Simulation summary

Crystal	Symmetry	System	Method	Remark	Result
Zn5MgO6	R3, No. 146	-	HSE06	-	calculated energy gap 2.91 eV
NiCoFe2	P4/mmm, No. 123	biaxial ε∥ = +1%, (001) plane	PW91	doubtful	average in-plane stress (tensile positive) -0.453 GPa